Calculations on a copper substitutional on zirconium in ordered Hf0.5Zr0.5O2 (I41/a, No. 88) (1 out of 4) with GGA-PBE (remark: doubtful: it includes the strain energy of another functional's geometry) yield a substitution energy of 11.09 eV.
With r²SCAN, we obtain for a (0001) slab of hcp Fe (d_slab = 9.6 Å) (remark: doubtful) a density of states within about 0.2 eV of the Fermi level of 1.574 states/eV per atom.
With GGA-PBEsol, we obtain for Ge1 Hf1 O6 Si1 (P2, No. 3) a mean electron mass of 0.67 electron masses.
With PBE0@PBE, we obtain for a (11-20) slab of ordered ZnS0.5Te0.5 (R3m, No. 160) (d_slab = 8.1 Å) an electron affinity of 2.88 eV.
Calculations on the (110) surface of B11 ZrAg (P4/nmm) (4.9 Å film) with r²SCAN yield a surface energy of 1.54 J/m².
Calculations on Re1 S4 W1 (Cm, No. 8) with LDA yield a density of states within about 0.2 eV of the Fermi level of 0.423 states/eV per atom.
With GGA-PBEsol, we obtain for N1 Se1 Ta1 (P21/c, No. 14) an energy of formation of -0.94 eV per atom.
With GGA-PBEsol, we obtain for a neutral cesium-site vacancy (site 2 of 2) in ordered CsMgBr1.5I1.5 (P-6m2, No. 187) (calculated in a cell of 30 atoms) (remark: doubtful: the moment doesn't fit the electron count, so bands are partly filled on this k-mesh) a net spin moment of the cell of 0.627 μB and a largest spin moment on one atom of 0.047 μB.
Calculations on a (100) slab of C1 Si1 Ti2 (Pmn21, No. 31) (d_slab = 7.5 Å) with PET-OMat-S (machine-learned potential) yield a surface energy of 1.93 J/m².
With GGA-PBE, we obtain for a (110) slab of chalcopyrite CuInS2 (d_slab = 7.8 Å) (remark: doubtful: it includes the strain energy of another functional's geometry) a surface energy of 0.40 J/m².
With PBE+D3, we obtain for Ca1 F6 Mg1 Rb2 (Fm-3m, No. 225) a shear modulus (Hill average) of 34.49 GPa, a Young's modulus (Hill average) of 85.94 GPa, a highest zone-centre vibration of the computed cell of 454.0 cm⁻¹, a Poisson's ratio (Hill average) of 0.246, a longitudinal speed of sound in a polycrystal of 5.309 km/s and a transverse speed of sound in a polycrystal of 3.083 km/s.
Calculations on a beryllium substitutional on aluminum in Al1 As1 Ga1 N1 (P3m1, No. 156) (ε_biaxial = -1%, strain plane (0001) in the ordered-cell basis, doping level 1/9) with revTPSS (remark: doubtful: it includes the strain energy of another functional's geometry) yield a substitution energy of -0.26 eV.